Computed values

intermediate in the aqueous cleavage of the Zn-O bond of Zn(OH)(H2O)2-OZn(OH)(H2O)2 (a cluster model of an oxide of In, Ga, Zn or Sn, such as IGZO or ITO) by acetic acid, 3 further explicit waters, etchant at 1 mol/L, a path on which the metal first binds the new group; at this point: with the bond whole and a new group other than water on the metal; ωB97M-V/SMD//B3LYP-D4; WBI of the Zn–O bond to the leaving group: 0.15